Calculated properties

Compound  Symmetry  Method  Electronic part of the relative permittivity (ε_el)  Index of refraction  Birefringence Δn  sub-gap reflectivity R  Optical polarizability [Å³ per formula unit]
MgZnTe₂  R3m, No. 160  HSE06  6.12  2.47  0.036  0.180  18.5